First-principles data

one In adatom on free-standing monolayer 1H-MoS₂ with a 21.8° pentagon-heptagon tilt boundary containing Mo-Mo bonds (TS for passing through the sheet) was studied in r²SCAN+rVV10, where its E_def(sheet) equals 2.60 eV.
one Ta atom on free-standing monolayer 1H-WSe2 with two neighbouring Se vacancies in the upper face (at the transition state for passing through) was studied in r²SCAN+rVV10, where its E_def(sheet) equals 1.02 eV.
Within r²SCAN+rVV10, one Fe atom on unsupported monolayer hexagonal BN containing a Stone-Wales defect (TS for passing through the sheet) (remark: the atom heals the defect) is found to have an E_def(sheet) of 1.25 eV.
Within r²SCAN+rVV10, one Nb adatom on free-standing monolayer h-BN with a four-atom hole (one N and its three neighbours) whose 6 rim atoms each carry one H (TS for passing through the sheet) is found to have an E_def(sheet) of 1.13 eV.
lone Bi atom on a substrate-free pristine InSe single layer (TS for passing through the sheet) was studied in r²SCAN+rVV10, where its E_def(sheet) equals 2.93 eV.
Within r²SCAN+rVV10, one Co atom on substrate-free monolayer 1H-WSe₂ with a W-centred vacancy including three of its first-shell Se atoms (cut from the top face) (TS for passing through the sheet) is found to have an E_def(sheet) of 1.17 eV.
Within r²SCAN+rVV10, single Zn atom on freestanding h-BN monolayer with a 21.8° tilt grain boundary of pentagon-heptagon (5-7) pairs containing B-B bonds (TS for passing through the sheet) is found to have an E_def(sheet) of 6.93 eV.
Within r²SCAN+rVV10, one Ir atom on free-standing graphene with a divacancy whose 4 rim atoms each carry one H (at the transition state for passing through) is found to have an E_def(sheet) of 5.28 eV.
Within r²SCAN+rVV10, Pd adatom on freestanding pristine 1H-MoS₂ monolayer, biaxially stretched by 4% (TS for passing through the sheet) is found to have an E_def(sheet) of 5.29 eV.
Within r²SCAN+rVV10, single V atom on freestanding 1H-MoSe₂ monolayer with one Se vacancy in the top Se layer (TS for passing through the sheet) is found to have an E_def(sheet) of 4.98 eV.
Within r²SCAN+rVV10, one Re atom on free-standing monolayer h-BN with a 21.8° tilt boundary of pentagons and heptagons, with B-B bonds (at the transition state for passing through) is found to have an E_def(sheet) of 6.67 eV.
one Ir adatom on free-standing monolayer 1H-MoS₂ with a 21.8° pentagon-heptagon tilt boundary containing Mo-Mo bonds (TS for passing through the sheet) was studied in r²SCAN+rVV10, where its E_def(sheet) equals 3.41 eV.
single Li atom on freestanding 1H-MoS₂ monolayer with one S vacancy in the top S layer (TS for passing through the sheet) was studied in r²SCAN+rVV10, where its E_def(sheet) equals 2.75 eV.
Pd single atom + V_S(top) + V_S(bottom), nearest pair, in free-standing 1T-TiS₂ monolayer (TS for passing through the sheet) was studied in r²SCAN+rVV10, where its E_def(sheet) equals 0.59 eV.
Within r²SCAN+rVV10, one ruthenium atom on an unsupported, defect-free monolayer of 1H-MoTe₂ (TS for passing through the sheet) is found to have an E_def(sheet) of 2.55 eV.
a single Fe atom adsorbed on a free-standing 1H-MoS₂ monolayer containing one substitutional Nb at one Mo site (TS for passing through the sheet) was studied in r²SCAN+rVV10 (remark: the path crosses beside the opening), where its E_def(sheet) equals 3.08 eV.
Within r²SCAN+rVV10, one Ta atom on suspended single-layer 1H-MoS₂ with two vertically aligned S vacancies, one per face (TS for passing through the sheet) is found to have an E_def(sheet) of 4.94 eV.
Within r²SCAN+rVV10, one Ag adatom on free-standing monolayer h-BN with a four-atom hole (one N and its three neighbours) whose 6 rim atoms each carry one H (TS for passing through the sheet) is found to have an E_def(sheet) of 0.60 eV.
one Ru atom on free-standing pristine monolayer 1H-WSe2, at 6% biaxial tension (at the transition state for passing through) was studied in r²SCAN+rVV10, where its E_def(sheet) equals 1.17 eV.
Within r²SCAN+rVV10, single Y atom on a freestanding hexagonal-phase SiO₂ bilayer, pristine (TS for passing through the sheet) (remark: the path didn't fully converge) is found to have an E_def(sheet) of 1.10 eV.
Within r²SCAN+rVV10, one Li atom adsorbed on 4% biaxially tensile-strained free-standing pristine monolayer h-BN (TS for passing through the sheet) is found to have an E_def(sheet) of 4.04 eV.
one Ir atom on free-standing monolayer 1H-WSe2 with two neighbouring empty Se columns (at the transition state for passing through) was studied in r²SCAN+rVV10 (remark: the top is a crossing of two electronic states), where its E_def(sheet) equals 2.22 eV.
Cs single atom on suspended monolayer h-BN with a single V_B defect (TS for passing through the sheet) was studied in r²SCAN+rVV10, where its E_def(sheet) equals 6.64 eV.
Within r²SCAN+rVV10, one Mo atom on free-standing monolayer 1H-WS2 with two neighbouring empty S columns (at the transition state for passing through) is found to have an E_def(sheet) of 3.83 eV.
Within r²SCAN+rVV10, one Cr atom on suspended single-layer 1H-MoSe₂ with two vertically aligned Se vacancies, one per face (TS for passing through the sheet) is found to have an E_def(sheet) of 4.24 eV.
Within r²SCAN+rVV10, one Cr atom on a perfect, vacancy-free 1T-PtSe₂ ML sheet (freestanding) (TS for passing through the sheet) is found to have an E_def(sheet) of 4.54 eV.
Within r²SCAN+rVV10, one Cs atom on suspended single-layer 1H-MoSe₂ with two vertically aligned Se vacancies, one per face (TS for passing through the sheet) is found to have an E_def(sheet) of 4.49 eV.
Within r²SCAN+rVV10, one He atom on free-standing monolayer 1H-MoS2 with two neighbouring S vacancies in the upper face (at the transition state for passing through) is found to have a sheet distortion energy ΔE_dist of 1.21 eV, a total spin magnetic moment of 0.00 μ_B, a size of the largest atomic moment that opposes the main one (in its PAW sphere) of 0.68 μB and a size of the largest atomic moment (in its PAW sphere) of 0.68 μB.
one W atom on free-standing monolayer 1H-TaS2 with two S vacancies, one in each face and as close as they can be (at the transition state for passing through) was studied in rev-vdW-DF2, where its E_def(sheet) equals 2.88 eV.
single Ni atom on freestanding monolayer 1H-WS₂ with an O_S substitutional defect in the upper face (TS for passing through the sheet) was studied in r²SCAN+rVV10, where its E_def(sheet) equals 3.77 eV.
lone tungsten adatom on suspended monolayer graphene with a subnanometre one-ring pore (six C atoms removed) whose 6 edge atoms are each capped by one hydrogen atom (TS for passing through the sheet) was studied in r²SCAN+rVV10, where its E_def(sheet) equals 3.34 eV.
single Bi atom on suspended graphene with one C vacancy and N substituted at all 3 rim sites (TS for passing through the sheet) was studied in r²SCAN+rVV10, where its E_def(sheet) equals 7.51 eV.